We ran r²SCAN on a Mo dopant on an In site (MoIn) in cubic In2O3 (C2-symmetry In site, charge +2, N↑ − N↓ = 1) and found that its displacement of Mo from the lattice site is 0.05 Å.